When Au2In2B in Immm (on the lattice of Ir2In2B) is calculated with DFT-LDA, the density of states N(E) averaged over approximately E_F ± 0.2 eV is 0.366 states/eV per atom.

We ran hybrid DFT (HSE06) on hexagonal HfSe in P-6m2 and found that its density of states N(E) averaged over approximately E_F ± 0.2 eV is 0.059 states/eV per atom.